Ta₂Zn₂KF₁₅ (R3̄c, no. 167); DFT-r2SCAN; theoretical band gap 4.63 eV